{"compound": "AgScS2 (silver scandium sulfide)", "space_group": "R-3m", "method": "DFT-r2SCAN", "formation energy from the elements [eV/atom]": -1.40}
{"compound": "Zr2CoRh", "space_group": "P21/m", "method": "DFT-r2SCAN", "formation energy from the elements [eV/atom]": -0.53}
{"compound": "SrAu6Si (strontium gold silicide)", "space_group": "R-3m", "method": "DFT-r2SCAN", "formation energy from the elements [eV/atom]": -0.32}
{"compound": "GdPt2InSi", "space_group": "P4/nmm", "method": "DFT-r2SCAN", "formation energy from the elements [eV/atom]": -1.05}
{"compound": "ZrS2", "space_group": "P63/mmc", "method": "r2SCAN+rVV10", "formation energy from the elements [eV/atom]": -1.77, "measured": "ZrS2 (P-3m1): formation enthalpy -135.3 kcal/mol (298 K)"}
{"compound": "Li4Hg intermetallic", "space_group": "I4/m", "method": "DFT-r2SCAN", "formation energy from the elements [eV/atom]": -0.24}
{"compound": "Cu3Au2Ga intermetallic", "space_group": "Cmmm", "method": "DFT-r2SCAN", "formation energy from the elements [eV/atom]": -0.07}
{"compound": "TlInO3", "space_group": "R-3", "method": "DFT-r2SCAN", "formation energy from the elements [eV/atom]": -1.29}
{"compound": "In4As3S", "space_group": "I-42m", "method": "r2SCAN+rVV10", "formation energy from the elements [eV/atom]": -0.34}
{"compound": "Co3Ga2Al intermetallic", "space_group": "P4/mmm", "method": "DFT-r2SCAN", "formation energy from the elements [eV/atom]": -0.31}
{"compound": "RbCdScCl6 (rubidium cadmium scandium chloride)", "space_group": "P-31c", "method": "r2SCAN+rVV10", "formation energy from the elements [eV/atom]": -2.12}
{"compound": "Cs2EuP4O12", "space_group": "I-4", "method": "DFT-r2SCAN", "formation energy from the elements [eV/atom]": -2.57}
{"compound": "Ta5Ge (tantalum germanide)", "space_group": "Cmmm", "method": "DFT-r2SCAN", "formation energy from the elements [eV/atom]": -0.12}
{"compound": "SrLa5Te6 (strontium lanthanum telluride)", "space_group": "C2/m", "method": "r2SCAN+rVV10", "formation energy from the elements [eV/atom]": -1.86}
{"compound": "Ba8RhPt2Sn intermetallic", "space_group": "Cmmm", "method": "DFT-r2SCAN", "formation energy from the elements [eV/atom]": -0.52}
{"compound": "BaPd4Au8", "space_group": "I4/mmm", "method": "DFT-r2SCAN", "formation energy from the elements [eV/atom]": -0.28}